First-principles data

When indium diffusion by exchange with a vacancy in AlSc [Pm-3m, #221] (on the Al sublattice, in a pair with one Al vacancy) is calculated with optB86b-vdW on r2SCAN geometries (remark: not checked against measurements; an upper bound; activation energies built on it missed their lab check), the migration barrier (in all three dimensions) is 2.46 eV and the top of the highest hop in which the guest moves (above the lowest guest-vacancy pair) is 2.36 eV. We ran HISS + one-dimensional multiphonon theory with HSE06 coupling on O(i) in monoclinic zirconia [P21/c, #14] (spin state with total moment 0 μB for defect charge +2 and 1 μB for defect charge +1) (remark: a lower electronic state was found; one charge is never the lowest (negative U); the carrier changes its orbital on the way; the host also self-traps holes; such values missed their lab check badly, and real capture can be far faster) and found that its direct multiphonon capture cross-section at 300 K (hole capture at charge +1) is 2.9e-19 cm². When In on Dy's site in bixbyite Dy2O3 (on the 8a site with 6 O neighbours at a mean 2.28 Å) is calculated with HSE06 (remark: a further charge may be stable), the lowest stable charge is -2 e. We ran DD-PBE0 on HSE06 geometries on P on In's site next to a vacancy of In in zinc-blende InP [F-43m] (charge 0, spin 1/2, about Cs symmetry) (remark: a lower, rearranged state exists) and found that its net spin on all the In atoms is 0.05 electrons and its net spin on all the P atoms is 0.95 electrons. When the band of the rock of CH3 bonded to Mo and Si (mixed with the rock of CH3 bonded to Si; the highest in wavenumber of 3 such; one mode per cell) at the reacting site after the step SiMe3(NMe2) → SiMe3* + NMe2* on uncovered (110) face of molybdenum (cell covering 1.1 square nanometres) is calculated with rev-vdW-DF2 (remark: such values missed their lab check in r2SCAN+rVV10; the product may have lower forms), the harmonic wavenumber is 827 cm-1. We ran HSE06 on Tc on In's site in bixbyite In2O3 [Ia-3] (charge +3, spin 1/2, on the In site with 6 O at a mean 2.19 Å, about C2 symmetry, nucleus: In with 5 O at 2.08 to 2.20 Å, 3.48 Å from the atom with the most spin, mean of 2 alike) (remark: the isotropic part lacks core polarization) and found that its principal ¹¹⁵In hyperfine value (smallest in size) is 22.3 MHz, its principal ¹¹⁵In hyperfine value (middle in size) is 22.7 MHz and its principal ¹¹⁵In hyperfine value (largest in size) is 24.8 MHz. When a gain peak (mostly the antisymmetric deformation of CH3 bonded to Pt) in the infrared difference spectrum (after less before, reacting groups only, field normal to the surface, 20 cm-1 line width) of the step Pt(MeCp)Me3 → C9H15Pt* + H* (Pt(MeCp)Me3 dissociates at a C-H bond of the ring's methyl) on Ir(111), with a quarter layer of O in fcc hollows (2×2) (cell covering 1.0 square nanometres) is calculated with r2SCAN+rVV10 (remark: such values missed their lab check in r2SCAN+rVV10; the product may have lower forms), the harmonic wavenumber is 1456 cm-1. We ran binary-encounter-Bethe (BEB) theory on G0W0 levels//ωB97X-D3(BJ) on gaseous Ir(allyl)2 (name: bis(allyl)iridium) (remark: not checked against measurements) and found that its electron-impact ionization rate coefficient (Maxwellian electrons, kT = 2 eV) is 1.5e-15 m³/s, its electron-impact ionization rate coefficient (Maxwellian electrons, kT = 3 eV) is 9e-15 m³/s, its electron-impact ionization rate coefficient (Maxwellian electrons, kT = 5 eV) is 4.6e-14 m³/s and its electron-impact ionization rate coefficient (Maxwellian electrons, kT = 10 eV) is 2e-13 m³/s. When a Ga atom (bonded to 5 O; 2.91 Å from the defect) at an O vacancy holding two H (charge +2; as one H on metal and a hydroxyl; the missing O was bonded to 3 Ga; nearest metals Ga at 1.9 Å, Ga at 2.3 Å, Ga at 2.5 Å, Ga at 2.7 Å and Ga at 2.9 Å) in Ga2O3 with an amorphous structure is calculated with LAK on r2SCAN geometries (remark: such values missed their lab check; a learned potential made the glass), the quadrupole coupling C_Q of ⁷¹Ga is 16.3 MHz. We ran PBEsol ΔSCF on HSE06 geometries on a Si atom (bonded to 3 Si at 2.35 to 2.42 Å; 0.0 Å from the defect's centre; 0.4 Å into the Si from the Si/SiO2 interface at the channel's lower face) at a Si dangling bond (backed by three Si) (charge -1; 0.4 Å into the Si from the Si/SiO2 interface at the channel's lower face) in a stack of ZrO2/SiO2 on Si(001) (remark: atoms' shifts narrowly missed their lab check; one small model of the interface; the frozen core made Si's shifts 12% too large in test molecules) and found that its core-level Si 2p binding-energy shift (relative to the mean line inside the Si without the defect) is -1.17 eV, its initial-state part of the Si 2p shift (relative to the mean line inside the Si without the defect) is -1.13 eV and its final-state (screening) part of the Si 2p shift (relative to the mean line inside the Si without the defect) is -0.04 eV. When an ordered monolayer of the phosphonic acid C12H24F3O3P (R-PO(OH)2 → RPO3H* + ½ H2, R = 12,12,12-trifluorododecyl) on clean Ta(110) single-crystal surface (areal density 3.26 nm⁻², 1-molecule supercell) is calculated with rev-vdW-DF2 (remark: this kind of calculation missed its lab check), the monolayer thickness (from the uncoated surface's top atom to the molecules', not counting H) is 13.1 Å. We ran rev-vdW-DF2 on Co(CH2CHCH2)(CO)3 on CH3-covered, Si-terminated CoSi2(111) (CH3 coverage 5.4 nm⁻²) (1.49 nm² of surface per periodic cell) (remark: the surface itself rearranges) and found that its shortest bond from adsorbate Co to surface Si is 2.67 Å, its shortest bond from adsorbate Co to surface Co is 2.70 Å, its shortest bond from adsorbate C to surface Si is 1.91 Å, its shortest bond from adsorbate C to surface Co is 1.82 Å, its shortest bond from adsorbate O to surface Si is 1.80 Å and its longest Co-C bond length within the adsorbate is 2.18 Å.